Calculated properties

Calculations on the zirconium tin platinum sulfide Zr2Sn2PtS10 (P-3m1, #164) (at 0.5 GPa) with rVV10 (remark: without LO-TO splitting) yield a top zone-centre optical mode of 342 cm-1.